compound	method	remark	result
tetragonal CdSnAs2(101) with a hexagonal Mo2GaC(10-10) overlayer	r²SCAN+rVV10	this method failed a lab check: work of separation	W_sep 1.27 J m⁻²
monoclinic ScAl3N4(010) [wurtzite (11-20)] with a γ-Bi2MoO6(120) overlayer	r²SCAN+rVV10	-	W_sep 1.64 J m⁻²; shortest interatomic distance across the interface 1.79 angstrom; interface dipole potential step ΔV 0.14 eV
WC-type MoP(0001) with an orthorhombic Y3Ge5(010) overlayer	r²SCAN+rVV10	-	W_sep 3.37 J m⁻²; shortest interatomic distance across the interface 2.54 angstrom; Φ(film) − Φ(substrate) -0.22 eV
hexagonal BaAgSb(10-12) with an anti-ThCr2Si2-type La2BiO2(101) overlayer	r²SCAN+rVV10	this method failed a lab check: work of separation	W_sep 0.86 J m⁻²